First-principles data

VZnCd2Ga3 in C2/m; PET-MAD-S 1.6 (machine-learned potential) (remark: doubtful: the cell and its end members may not have kept one structure); VZn3Ga3–VCd3Ga3 mixing energy (R-3m endmembers as reference) 15.10 meV per atom